Computed values

crystal & symmetry & system & theory & remark & result \\
\hline
Hf4ZrMn5 & P4/mmm & spins ferromagnetic & WC & - & D(E) averaged from about 0.4 eV below to about 0.4 eV above E$_F$ 1.287 states/eV per atom; spin polarisation near the Fermi level -45.67 %; largest atomic spin magnetic moment 0.828 Bohr magnetons \\
Cu$_2$PbSeS$_2$ & No. 9 & - & DFT-LDA & - & D(E) averaged from about 0.4 eV below to about 0.4 eV above E$_F$ 0.538 states/eV per atom \\
Fe9Al8In4 & P1 & +2.25% biaxial strain in the (100) plane & WC & - & D(E) averaged from about 0.4 eV below to about 0.4 eV above E$_F$ 0.636 states/eV per atom; spin polarisation near the Fermi level -37.84 %; largest atomic spin magnetic moment 2.091 Bohr magnetons \\
CoPtNi$_3$Al$_5$ & No. 99 & P4mm order with 18% unlike pairs & r²SCAN & - & D(E) averaged from about 0.4 eV below to about 0.4 eV above E$_F$ 0.441 states/eV per atom \\
Ta8Nb2Pd & C2/m & - & LAK & - & D(E) averaged from about 0.4 eV below to about 0.4 eV above E$_F$ 0.884 states/eV per atom \\
MgTaRuCu & No. 129 & - & GGA-PBEsol & - & D(E) averaged from about 0.4 eV below to about 0.4 eV above E$_F$ 0.577 states/eV per atom; E − E(F$\bar{4}$3m ordering) -104.3 meV/atom \\
PbRuO$_3$ & No. 62 & at 4 GPa & r²SCAN & - & D(E) averaged from about 0.4 eV below to about 0.4 eV above E$_F$ 0.344 states/eV per atom; spin polarisation near the Fermi level -63.31 %; largest atomic spin magnetic moment 1.216 Bohr magnetons \\
IrPtNi$_4$Si$_6$ & No. 25 & - & GGA-PBEsol & - & D(E) averaged from about 0.4 eV below to about 0.4 eV above E$_F$ 0.260 states/eV per atom \\
HfNbO4 & C2/m & lattice fixed to that of HfVO4 & r²SCAN & - & D(E) averaged from about 0.4 eV below to about 0.4 eV above E$_F$ 0.218 states/eV per atom \\
Sr$_3$Zn$_6$Ga$_3$PbGe$_2$ & No. 42 & - & r²SCAN & - & D(E) averaged from about 0.4 eV below to about 0.4 eV above E$_F$ 0.243 states/eV per atom \\
TiAu$_4$Zn$_3$ & No. 139 & - & GGA-PBEsol & doubtful & D(E) averaged from about 0.4 eV below to about 0.4 eV above E$_F$ 0.470 states/eV per atom; largest atomic spin magnetic moment 0.687 Bohr magnetons; E − E(P4/mmm ordering) 25.70 meV/atom \\
Ti$_4$CoCu$_8$Al$_3$ & No. 123 & -1.6% biaxial strain in the (001) plane & r²SCAN & - & D(E) averaged from about 0.4 eV below to about 0.4 eV above E$_F$ 0.556 states/eV per atom; spin polarisation near the Fermi level 0.29 %; largest atomic spin magnetic moment 1.813 Bohr magnetons \\